SnGe$_{2}$O$_{6}$ (No. 46) by r²SCAN => density ρ 4.575 g/cm3, mean nearest-neighbour (NN) spacing 1.776 Å, unit cell dimension a 10.14 Å, lattice constant b 4.111 Å, length of lattice vector c 12.53 Å, average Ge-site bond length (4 nearest neighbors) 1.761 Å
wurtzite-derived Mg2SbN3 (Cmc21) by evGW@r²SCAN => computed band gap 3.32 eV
TiVSi (No. 129) by LDA => formation enthalpy -0.72 eV atom⁻¹
Sr$_{2}$HfO$_{4}$ (No. 55) by HSE06 (remark: without LO-TO splitting) => highest phonon wavenumber at q = 0 (without LO–TO splitting) 647 cm-1